Task: estimate the r²SCAN result for Hf2ZrIr2CuAl3 (Amm2).
Answer: bandgap calculated with spin–orbit coupling (SOC) 0.00 eV

Q: What does r²SCAN give for Sc5Au4Ga (No. 123)?
A: The bandgap calculated with spin–orbit coupling (SOC) is 0.00 eV.